Calculated properties

compound, symmetry, method, film's extinction coefficient k at 365 nm, film's refractive index n at 365 nm
ThNb3O6, #182, "r2SCAN, with independent particles", 1.83, 2.99
HfTaCo2SnBi, #115, "r2SCAN with the gap of HSE06, with independent particles", 3.08, 3.47